transition state for gas-phase ligand exchange between WCl5 and Zn(C2H5)2 to give W(C2H5)Cl4 and Zn(C2H5)Cl, doublet path; ωB97X-D3(BJ); Zn-Cl distance (forming bond) 2.92 Å; Zn-Cl Mayer bond order (forming bond) 0.09
amorphous Al2O3 surface at a coverage of 7.2 F atoms per nm², C atom (bonded to 3 H and C; C-C 1.53 Å) of intact adsorbed AlEt3, coverage 0.90 per nm²; r²SCAN ΔSCF on r²SCAN+rVV10 geometries (remark: not checked against measurements; one small patch, and a learned potential made the glass; the surface is metastable, as it has a lower form; partly dissociated, with a bond stretched by over 18%; a bond of the surface opens); core-level C 1s binding-energy shift (relative to C bonded to 3 H and C in gaseous AlEt3) 0.62 eV; initial-state part of the C 1s shift (relative to C bonded to 3 H and C in gaseous AlEt3) 1.33 eV; final-state (screening) part of the C 1s shift (relative to C bonded to 3 H and C in gaseous AlEt3) -0.71 eV
layered hexagonal (held flat) Al0.75Sc0.25N with Y on 8.33% of the cation sites, clamped to the wurtzite phase's (0001) plane at +3% biaxial strain, one quasi-random Al32Sc12Y4N48 cell; HSE06 on r²SCAN+rVV10 geometries (remark: this method missed its lab check); computed band gap (counting any defect levels) 2.6 eV
gas-phase reaction AlMeF2 → AlF2 + Me; PBE0-D3(BJ); Al-C distance to the leaving ligand in the reactant 1.924 Å; total Wiberg-Mayer bond order to the leaving ligand 0.85; relaxed force constant of the bond that breaks 253 N/m; Bader charge on the leaving ligand in the reactant -0.70 e; electronic dissociation energy to unrelaxed fragments 393 kJ/mol
H-WSTe/WSe2 van der Waals bilayer (AbA BaB, upper layer ordered S-W-Te from the interface), sites lettered from the bottom, anions in capitals, strained to a common lattice; HSE06 on r²SCAN+rVV10 geometries (remark: not checked against measurements); valence band maximum relative to the vacuum above (at Γ) -3.929 eV; share of the valence band maximum on layer 1 from the bottom 63 %; share of the valence band maximum on layer 2 from the bottom 37 %; conduction band minimum relative to the vacuum above (at 0.56 of the way from Γ to K) -2.853 eV; share of the conduction band minimum on layer 1 from the bottom 2 %; share of the conduction band minimum on layer 2 from the bottom 98 %
S substituting for Si at the coincidence interface of tetragonal MoSi2(110) with two sheets of graphene, one solute atom per 0.71 nm², matched at 4:13 surface cells, rotated by 13.9°, graphene strained by 2.1% and 1.8%; rev-vdW-DF2 (remark: the same calculation in r2SCAN missed its lab check; an idealized interface, with no sites tried inside the graphene); Rice-Wang change in the work of separation per solute atom (negative if embrittling) (solute on the MoSi2 fracture surface) -0.58 eV
a-InGaZnO (In:Ga:Zn = 2:1:1), In atom (bonded to 5 O; 3.00 Å from the defect) at interstitial H (charge -1; as a hydroxyl; nearest metals In at 2.5 Å, Zn at 2.6 Å, Ga at 2.6 Å, In at 2.6 Å and In at 3.0 Å); HSE06 on r²SCAN geometries (remark: such values missed their lab check, which had only other elements; a learned potential made the glass; it may ionize in a larger cell; metals trap two of the electrons, and in HSE06 such forms are almost never as stable as charge +1; includes a lasting rearrangement of the glass); quadrupole coupling C_Q of ¹¹⁵In -157 MHz
gaseous Ag(MeCp), name: (methylcyclopentadienyl)silver; binary-encounter-Bethe (BEB) theory on Hartree-Fock orbitals with an ωB97M-V threshold (remark: not checked against measurements; Hartree-Fock's electronic state may differ from DFT's); total electron-impact ionization cross section at 8 eV 0.471 Å²; total electron-impact ionization cross section at 10 eV 1.69 Å²; total electron-impact ionization cross section at 12 eV 2.72 Å²; total electron-impact ionization cross section at 15 eV 4.65 Å²; total electron-impact ionization cross section at 20 eV 8.68 Å²; total electron-impact ionization cross section at 30 eV 14.4 Å²